orthorhombic Sb₃Sc₄Se (Cmmm, orthorhombic) by r2SCAN (remark: +1.07 eV on another face) => r2SCAN adsorption energy of H relative to that of NH₂ 0.84 eV